{"formula": "4H-silicon carbide", "sg": "P6_3mc", "case": "pair made of P incorporated on the C sublattice and vanadium incorporated on the Si sublattice, 4H polytype, charge +1, spin 1/2, on the quasi-cubic site of C and the quasi-cubic site of Si, about Cs symmetry, nucleus: Si with 3 C at 1.86 to 1.87 Å and 1 P at 2.17 Å, 3.76 Å from the atom with the most spin, mean of 2 alike", "xc": "hybrid DFT (HSE06)", "remark": "the isotropic part lacks core polarization", "principal ²⁹Si hyperfine value (smallest in size) [MHz]": -6.39, "principal ²⁹Si hyperfine value (middle in size) [MHz]": -6.62, "principal ²⁹Si hyperfine value (largest in size) [MHz]": -9.67}